First-principles data

| Crystal | Case | Theory | Remark | ¹¹⁵In C_Q [MHz] | Electric-field-gradient (EFG) asymmetry η |
|---|---|---|---|---|---|
| low-density amorphous structure of InGaZnO4 at 5.24 grams per cubic centimetre | In atom (with a share of the trapped electrons; neighbours O at 2.09, 2.10, 2.30 and 2.31 Å; nearest metal In at 2.74 Å; 2.71 Å from the defect) at interstitial H (charge -1; as a hydroxyl; nearest metals Zn at 2.5 Å, In at 2.7 Å, In at 2.7 Å, Zn at 3.1 Å and In at 3.3 Å) | LAK on r2SCAN geometries | such values missed their lab check, which had only other elements; a learned potential made the glass; it may ionize in a larger cell; metals trap two of the electrons, and in HSE06 such forms are almost never as stable as charge +1; includes a lasting rearrangement of the glass | -313 | 0.61 |